Simulation summary

| crystal | space group | theory | remark | enthalpy of mixing ΔH_mix from the Fmmm end members K₂Pt₃Te₄ and K₂Pd₃Te₄ [meV atom⁻¹] |
|---|---|---|---|---|
| K2PdPt2Te4 | Fmmm | r²SCAN+rVV10+SOC | doubtful: the cell and its end members may not have kept one structure | 7.133 |